Crystal & Symmetry & Theory & V/N [A^3/atom] \\
\hline
Zr$_2$TiN & Immm & r2SCAN & 16.9 \\
Pt$_6$CuSn & Fm$\bar{3}$m & r2SCAN & 15.4 \\